Calculated properties

CaYNH2 in P-6m2; rev-vdW-DF2; volume 21.2 Å³ per atom